{"compound": "SF6 adsorbed on bare TiN(100)", "system": "coverage 0.86 per nm², reacted: split into SF2 (unbound) and 4 × F (on Ti), 4 S-F bonds opened", "method": "r²SCAN+rVV10", "closest bonding distance of adsorbate F to surface Ti [angstrom]": 1.79}